{"compound": "zinc-blende AlAs", "space_group": "No. 216", "method": "PBEsol, with the gap widened to HSE06's", "ε_∞ (scissor-corrected to the HSE06 gap)": 8.4, "static dielectric constant with the band gap corrected to the HSE06 value": 10.4}
{"compound": "PtCaO3", "space_group": "No. 63", "method": "r²SCAN+rVV10", "bulk elastic modulus [GPa]": 176}
{"compound": "(010)-oriented InScS3 surface", "space_group": "No. 36", "method": "r²SCAN+rVV10", "surface energy γ [J/m²]": 0.15}
{"compound": "In7Te10", "space_group": "No. 155", "method": "r2SCAN", "κ_L along the highest-κ direction at room temperature (r2SCAN, BTE) [W/(m·K)]": 0.87}